[r2SCAN] Ba5AlIr2O11 (Pnma): modulus of rigidity = 41.7 GPa, E = 108 GPa, Poisson's coefficient ν = 0.30, crystallographic density D_x = 7.05 g/cm³, hydrostatic bulk modulus = 89.0 GPa, universal elastic anisotropy (A_U) = 0.30
[r2SCAN+U] Mo10Tl3O30 (C2/m, monoclinic): electronic density of states N(E_F) with SO coupling = 0.013 per eV per atom
[r2SCAN] Zn4NiMg5 (P4/mmm, tetragonal): g(E_F) = 0.31 per eV per atom
[r2SCAN] Hg(OH)F (mercury hydroxyfluoride) (P2_12_12_1, orthorhombic): mercury 5d occupation number per atom = 9.8, VBM-referenced center of mass of the occupied Hg 5d partial DOS = -4.61 eV, oxygen 2p occupation number per atom = 5.1, VBM-referenced center of mass of the occupied O 2p partial DOS = -3.59 eV, hydrogen 1s occupation number per atom = 0.3, VBM-referenced center of mass of the occupied H 1s partial DOS = -6.28 eV
[r2SCAN+rVV10] C14H14N2O4S (P-1, triclinic): atomic volume = 10 Å³ per atom
[r2SCAN] NaCl-type dysprosium monosulfide: d_NN(Dy–S) = 2.75 Å
[r2SCAN+rVV10] Ba2GaSb2 (C2/m): occupied Sb 5s band centre relative to E_F = -8.98 eV, antimony 5p occupation number per atom = 4.2, occupied Sb 5p band centre relative to E_F = -2.05 eV
[r2SCAN+U] CuLu2Ge4O12 (P-1, triclinic): mean Lu Bader volume = 12.0 Å^3, mean Cu Bader volume = 10.4 Å^3, mean Ge Bader volume = 7.7 Å^3, mean O Bader volume = 14.9 Å^3
[r2SCAN+rVV10] Pu3Cs2Br8 (C2/m, monoclinic): E_form = -1.9 eV/atom
[r2SCAN] CrMoB (Pmma, orthorhombic): intraband plasma frequency = 2.70 eV, square root of the mean-square Fermi velocity = 2.61 ×10⁵ m/s, ρ_0 × λ = 20.1 ×10⁻¹⁶ Ω m², min. plasma freq. = 2.31 eV, maximum plasma frequency = 3.15 eV, resistivity × MFP along the best axis = 16.5 ×10⁻¹⁶ Ω m²
[r2SCAN] AlZrPt2 (P6_3/mmc, hexagonal): g(E_F) = 0.57 per eV per atom
[HSE06] UCsTeO6 (Imma, orthorhombic): calculated E_g = 2.9 eV
[r2SCAN shifted to the HSE06 gap] K2NHS2O7 (P21/c): optical absorption edge at 1 μm⁻¹ (direct transitions only) = 7.62 eV, calculated blueshift of the absorption onset from the bandgap = 0.28 eV, optical absorption edge at 10 μm⁻¹ (direct transitions only) = 8.81 eV, optical absorption coefficient for vertical transitions at a wavelength of 589 nm = 0.00 per μm, ideal PCE at 0.5 μm absorber thickness (direct transitions only) = 0.0 %
[r2SCAN] TaCaAs2 (R-3m, rhombohedral): E_form = -0.9 eV/atom
[r2SCAN] In6MgCa (P-6m2, hexagonal): ρ × λ (worst axis) = 11.2 ×10⁻¹⁶ Ω m²
[r2SCAN] Pd3NiTi2ZrAs4 (Pm, monoclinic) (remark: metallic, and in good metals electrons carry most of the heat): ratio of bulk to shear moduli (K/G) = 2.50, P-wave velocity V_P = 5.19 km/s, transverse sound velocity = 2.65 km/s, average sound speed v_avg = 2.97 km/s, Debye temp. = 346 K, amorphous limit of the lattice thermal conductivity = 0.90 W/(m K)